Simulation summary

Ba4PtPdBr2 [P2/m], neutral Br interstitial, 32-atom cell by HSE06 → density of states within about 0.4 eV of the Fermi energy 0.458 states/eV per atom
CdZn2S3 [P31m], (10-10) surface, 5.8 Å thick by r²SCAN → E_vac − E_VBM 6.21 eV
Bi2Sb2STe5 [Cm], sheet, 1 layer by r²SCAN+D3(BJ) → ΔHf -0.16 eV/atom
Rb4PtAs2 [R-3m] by MS-B86bl → density of states within about 0.2 eV of the Fermi energy 1.017 states/eV per atom
ordered Hf0.5Zr1.5Ni3 [Cm] by PBEsol → density of states within about 0.4 eV of the Fermi energy 0.980 states/eV per atom, E_mix (ref. Zr2Ni3 and Hf2Ni3, both Cmce) 0.210 meV/atom
cubic perovskite barium zirconate, La_Zr, 1 in every 8 substituted by r²SCAN (remark: doubtful: two programs disagree under PBEsol) → ΔE_sub 4.59 eV
La3BiO6 [R-3] by DD-RSH-CAM → calculated widest gap in the density of states around EF 4.625 eV, calculated gap between the highest occupied and lowest unoccupied levels 4.625 eV
ordered RbAuSe0.5Te0.5 [Amm2], (010) surface, 7.0 Å thick by SG4 (remark: doubtful: it includes the strain energy of another functional's geometry) → surface energy σ 0.12 J/m²
Sc2InS [R-3m], (11-20) surface, 7.1 Å film by PBEsol → vacuum work function 3.22 eV
Nb2Rh2InSb [I-42d], neutral Nb vacancy, 24-atom cell, from the pure elements by PET-OMat-S (machine-learned potential) → energy of formation 2.39 eV
ThCu2P2 [P-3m1], (11-20) surface, 7.9 Å thick by HSE06 → surface energy σ 1.09 J/m²
InAl5P3As3 [P3m1], Va_P⁰ (site 2 of 3), pure-element reservoirs, 36-atom supercell by PET-OMat-S (machine-learned potential) → energy of formation 1.69 eV
dhcp FeH [P63/mmc], (11-20) surface, 3.9 Å film by r²SCAN → magnetic moment per atom 1.34 μB per atom
SrScAs [I4/mmm] by MACE-MPA-0 (machine-learned potential) → modulus of rigidity (Hill average) 24.41 GPa, Hill-averaged Young's modulus 58.40 GPa, elastic stiffness c11 68.91 GPa, elastic stiffness c12 31.15 GPa, elastic stiffness c13 17.73 GPa, elastic stiffness c33 37.03 GPa
TiPdIn, slab cut parallel to the (10-10) plane, roughly 8 Å in thickness, outermost In sites occupied by Ga by PBEsol → density of states within about 0.2 eV of the Fermi energy 0.954 states/eV per atom
Cd5HgSe4Te2 [Cm], neutral Se-on-Te antisite (next to 4 Cd), 36-atom cell, from the pure elements by SCAN+rVV10 (remark: doubtful: it includes the strain energy of another functional's geometry) → energy of formation -0.44 eV
Ta3B4 [Immm], Sn_Ta (7-fold site), 1 in every 15 substituted by r²SCAN → ΔE_sub 5.51 eV
MgZn5SeTe5 [P3m1], Au_Mg, 1 in every 4 substituted by HSE06 → ΔE_sub 3.53 eV
TaNbMo2 [P4/mmm] by r²SCAN → density of states within about 0.4 eV of the Fermi energy 0.677 states/eV per atom
V3W [Fm-3m], (110) surface, 8.5 Å thick by r²SCAN → density of states within about 0.2 eV of the Fermi energy 1.196 states/eV per atom
Ga4P2AsSb [P2221], Si substituting for As, 1 in 4 by MACE-MPA-0 (machine-learned potential) → ΔE_sub 0.93 eV
ZrCuSiAs [P4/nmm] by SOGGA → calculated band-gap energy 0.00 eV
Ba3Sn2O7 [I4/mmm], Cr substituting for Sn, 1 in 4 by r²SCAN+rVV10 → calculated widest gap in the density of states around EF 1.074 eV, calculated gap between the highest occupied and lowest unoccupied levels 0.403 eV
VPd14Ga [P4/mmm], neutral Pd vacancy (site 2 of 5), 32-atom cell by r²SCAN → mean outward relaxation of the nearest neighbours around the defect -0.039 angstrom, largest atomic shift in the host crystal 0.058 angstrom